Computed values

Compound & Space group & Method & Result & measured \\
\hline
Br6Ce2Rb & C2/c, no. 15 & r2SCAN+U & density of states effective mass for electrons 15 mₑ; effective density of states in the conduction band at room temperature 1.4e+21 per cm³; energy separation to the next conduction band of the same spin 0.00 eV; energy distance to the bottom of the conduction band of opposite spin 0.71 eV; density-of-states mass m_d* for holes 15 mₑ; N_V (300 K) 1.4e+21 per cm³ & - \\
Gd3O6Sc & Cmc21, no. 36 & DFT-r2SCAN & density of states effective mass for electrons 4.8 mₑ; effective density of states in the conduction band at room temperature 2.6e+20 per cm³; energy separation to the next conduction band of the same spin 0.37 eV; m_h 3.0 mₑ; density-of-states mass m_d* for holes 4.7 mₑ; N_V (300 K) 2.5e+20 per cm³ & - \\
Cs2ZnSiSe4 & Fddd & r2SCAN+rVV10 & density of states effective mass for electrons 0.88 mₑ; effective density of states in the conduction band at room temperature 2.1e+19 per cm³; energy separation between the two lowest conduction bands 0.08 eV; m_h 1.4 mₑ; density-of-states mass m_d* for holes 2.7 mₑ; N_V (300 K) 1.1e+20 per cm³ & - \\
C4Na3O12Th & R32, no. 155 & DFT-r2SCAN & density of states effective mass for electrons 22 mₑ; effective density of states in the conduction band at room temperature 2.5e+21 per cm³; energy separation to the next conduction band of the same spin 3.51 eV; energy distance to the bottom of the conduction band of opposite spin 3.58 eV; m_h 25 mₑ; density-of-states mass m_d* for holes 17 mₑ & - \\
ZnTe & P42/mnm & r2SCAN+rVV10 & density of states effective mass for electrons 0.17 mₑ; effective density of states in the conduction band at room temperature 1.7e+18 per cm³; energy separation between the two lowest conduction bands 0.00 eV; m_h 0.79 mₑ; density-of-states mass m_d* for holes 1.5 mₑ; N_V (300 K) 4.6e+19 per cm³ & ZnTe (F-43m): hole mass 0.6 m_e (300 K) \\
Br8CsSbZn2 & R-3, no. 148 & r2SCAN+rVV10 & density of states effective mass for electrons 1.5 mₑ; effective density of states in the conduction band at room temperature 4.8e+19 per cm³; energy separation between the two lowest conduction bands 0.19 eV; m_h 8.2 mₑ; density-of-states mass m_d* for holes 13 mₑ; N_V (300 K) 1.2e+21 per cm³ & - \\
C16H14N8S2 & P21/c, no. 14 & r2SCAN+rVV10 & density of states effective mass for electrons 3.6 mₑ; effective density of states in the conduction band at room temperature 1.7e+20 per cm³; energy separation between the two lowest conduction bands 0.00 eV; m_h 4.3 mₑ; density-of-states mass m_d* for holes 4.1 mₑ; N_V (300 K) 2.1e+20 per cm³ & - \\
HK5O5Si & C2/m, no. 12 & DFT-r2SCAN & density of states effective mass for electrons 0.52 mₑ; effective density of states in the conduction band at room temperature 9.3e+18 per cm³; energy separation between the two lowest conduction bands 1.00 eV; m_h 14 mₑ; density-of-states mass m_d* for holes 16 mₑ; N_V (300 K) 1.7e+21 per cm³ & - \\
NH4B3H8 & Cmcm & r2SCAN+rVV10 & density of states effective mass for electrons 1.5 mₑ; effective density of states in the conduction band at room temperature 4.8e+19 per cm³; energy separation between the two lowest conduction bands 0.00 eV; m_h 2.3 mₑ; density-of-states mass m_d* for holes 4.4 mₑ; N_V (300 K) 2.3e+20 per cm³ & - \\
clinopyroxene Ge2MnNaO6 & - & r2SCAN+U & density of states effective mass for electrons 1.6 mₑ; effective density of states in the conduction band at room temperature 5.2e+19 per cm³; energy separation to the next conduction band of the same spin 0.02 eV; energy distance to the bottom of the conduction band of opposite spin 1.87 eV; m_h 4.0 mₑ; density-of-states mass m_d* for holes 3.8 mₑ & - \\
C12H8Br2CoN4 & Pnnm, no. 58 & r2SCAN+rVV10 & density of states effective mass for electrons 6.7 mₑ; effective density of states in the conduction band at room temperature 4.4e+20 per cm³; energy separation to the next conduction band of the same spin 0.00 eV; energy distance to the bottom of the conduction band of opposite spin 0.42 eV; m_h 5.3 mₑ; density-of-states mass m_d* for holes 5.8 mₑ & - \\
manganese(III) metaphosphate (MnP3O9) & P-1, no. 2 & r2SCAN+U & density of states effective mass for electrons 12 mₑ; effective density of states in the conduction band at room temperature 1e+21 per cm³; energy separation to the next conduction band of the same spin 0.01 eV; m_h 50 mₑ; density-of-states mass m_d* for holes 13 mₑ; N_V (300 K) 1.2e+21 per cm³ & - \\
NdSmO2Se & P3m1 & DFT-r2SCAN & density of states effective mass for electrons 0.99 mₑ; effective density of states in the conduction band at room temperature 2.5e+19 per cm³; energy separation between the two lowest conduction bands 2.04 eV; m_h 0.86 mₑ; density-of-states mass m_d* for holes 2.0 mₑ; N_V (300 K) 6.9e+19 per cm³ & - \\
zinc-blende GaSb & F-43m & r2SCAN+rVV10 & density of states effective mass for electrons 0.033 mₑ; effective density of states in the conduction band at room temperature 1.5e+17 per cm³; energy separation between the two lowest conduction bands 2.34 eV; m_h 0.27 mₑ; density-of-states mass m_d* for holes 0.92 mₑ; N_V (300 K) 2.2e+19 per cm³ & hole mass 0.4 m_e (approximate) \\
bismuth indate (BiInO3) & Pnma, no. 62 & DFT-r2SCAN & density of states effective mass for electrons 1.1 mₑ; effective density of states in the conduction band at room temperature 2.9e+19 per cm³; energy separation between the two lowest conduction bands 0.68 eV; m_h 3.4 mₑ; density-of-states mass m_d* for holes 5.5 mₑ; N_V (300 K) 3.2e+20 per cm³ & - \\
Li2HfBr6 & P-31c & r2SCAN+rVV10 & density of states effective mass for electrons 7.7 mₑ; effective density of states in the conduction band at room temperature 5.3e+20 per cm³; energy separation between the two lowest conduction bands 0.00 eV; m_h 1.3 mₑ; density-of-states mass m_d* for holes 2.4 mₑ; N_V (300 K) 9.2e+19 per cm³ & - \\